First-principles data

aqueous cleavage of the Si-O bond of Si(OH)3-OB(OH)3⁻ (a cluster model of borosilicate glass) by HF with HCl, 3 additional explicit water molecules, 1 M preassociated etchant, associative pathway / LC-ωPBE-D3(BJ)/SMD//B3LYP-D4 (remark: this method missed its lab check; the change with temperature is unreliable) / per-bond log10 TST rate (rate in s⁻¹) for 1 M preassociated etchant at T = 80 °C 6.0